{"formula": "HfO2", "sg": "Pca21", "case": "Y on Hf's site next to interstitial H, charge +1, spin 1/2, about C1 symmetry", "xc": "PBEsol on HSE06 geometries", "remark": "the electron may be partly the host's own", "total hydrogen spin population [electrons]": 0.00, "total hafnium spin population [electrons]": -0.03, "total oxygen spin population [electrons]": 1.03, "total yttrium spin population [electrons]": 0.00}